Computed values

| Crystal | Space group | Case | Theory | Result |
|---|---|---|---|---|
| Mg2SiO4 | Cmc21 | Ga incorporated on the Mg sublattice (6-fold site), 1 of 12 replaced | hybrid DFT (HSE06) | lattice constant a 2.766 Å; lattice constant b 9.447 Å; lattice constant c 9.436 Å; mean distance from the doped site to its 6 nearest neighbours 2.163 Å; change in volume per atom 1.879 % |
| Al5GaP5As | Pm | - | DFT (r2SCAN) | lattice constant a 6.744 Å; lattice constant b 3.894 Å; lattice constant c 9.539 Å |
| Zn5Mg3Se4Te4 | Pm | Sb incorporated on the Te sublattice (site 3 of 4), 1 of 8 replaced | DFT (r2SCAN) | lattice constant a 10.21 Å; lattice constant b 4.158 Å; lattice constant c 10.22 Å; mean distance from the doped site to its 4 nearest neighbours 2.647 Å; change in volume per atom -0.247 % |
| tetragonal BaO2 | - | Zr incorporated on the Ba sublattice, 1 of 16 replaced | DFT (r2SCAN) | lattice constant a 3.809 Å; lattice constant c 6.834 Å; change in volume per atom -0.373 % |
| TiTe | I41md | - | DFT (r2SCAN) | lattice constant a 3.652 Å; lattice constant c 12.73 Å |
| CsHO | Pnma | - | hybrid DFT (HSE06) | lattice constant a 4.512 Å; lattice constant b 4.402 Å; lattice constant c 11.71 Å |
| CoMoTi2 | Fm-3m | vanadium incorporated on the Ti sublattice, 1 of 16 replaced | DFT (r2SCAN) | lattice constant a 6.082 Å; mean distance from the doped site to its 8 nearest neighbours 2.599 Å; change in volume per atom -0.608 % |
| InV3C2 | P63/mmc | - | DFT (r2SCAN) | lattice constant a 2.976 Å; lattice constant c 18.39 Å |